With RPBE, we obtain for pseudomorphic Ir/W(100) (remark: the same calculation in r2SCAN+rVV10 missed its lab check on wetting) an incremental formation energy per atom of layer 1 vs. unstrained bulk metal (negative values indicate wetting) of -1.06 eV, a ΔE per atom for adding monolayer 2 from unstrained bulk metal of 0.74 eV, a ΔE per atom for adding monolayer 3 from unstrained bulk metal of 0.50 eV, a first-monolayer wetting energy per unit area relative to the bulk metal (negative = wetting) of -1.67 J m-2, an adsorption energy per atom of the first monolayer, free-atom reference (positive = exothermic) of 7.59 eV and a ΔE_bury per atom (first ML beneath one substrate layer) of 1.35 eV. With r2SCAN meta-GGA, we obtain for Cu substituting for Al at the (211) twin boundary in θ-CuAl2 (1.36 solute atoms per nm²) (remark: not checked against measurements; may include another fault beside the boundary) an E_seg (best site, relative to the matching site in bulk CuAl2, negative if bound) of -0.49 eV. With HSE06 (relaxed in HSE06), we obtain for an interstitially incorporated O2 molecule in amorphous indium-zinc oxide (In:Zn molar ratio of 2:1) (at a site beside a void where it rests at charge 0 as a triplet O2 molecule, with O bonded to Zn at 2.20 Å, and O bonded to Zn at 2.22 Å) (remark: a learned potential made the glass; not checked against measurements, and a related check on crystals missed; one site in one model) a transition level ε(0/2−) measured down from the CBM of 0.76 eV. Calculations on gaseous ZnH(NMe2)⁺ (doublet, cation of: (dimethylamido)hydridozinc) with ωB97X-D3(BJ) yield a ZPE correction of 2.368 eV.